DFT results

tantalum carbide (TaC) [Fm-3m, No. 225], V_Ta–He complex; PBEsol on rescaled r2SCAN geometries (remark: not checked against measurements); log₁₀ cv for 50% He trapping at 100 °C (cv in vacancies per host atom): -68.3; log₁₀ cv for 50% He trapping at 400 °C (cv in vacancies per host atom): -38.0; log₁₀ cv for 50% He trapping at 800 °C (cv in vacancies per host atom): -23.9
titanium carbide (TiC) [Fm-3m, No. 225], V_C–He complex; PBEsol on rescaled r2SCAN geometries (remark: not checked against measurements); log₁₀ cv for 50% He trapping at 100 °C (cv in vacancies per host atom): -35.0; log₁₀ cv for 50% He trapping at 400 °C (cv in vacancies per host atom): -19.1; log₁₀ cv for 50% He trapping at 800 °C (cv in vacancies per host atom): -11.7
iridium monosilicide (IrSi) [Pnma, No. 62], V_Si–He complex; PBEsol on rescaled r2SCAN geometries (remark: not checked against measurements); log₁₀ cv for 50% He trapping at 100 °C (cv in vacancies per host atom): -24.2; log₁₀ cv for 50% He trapping at 400 °C (cv in vacancies per host atom): -13.9; log₁₀ cv for 50% He trapping at 800 °C (cv in vacancies per host atom): -9.1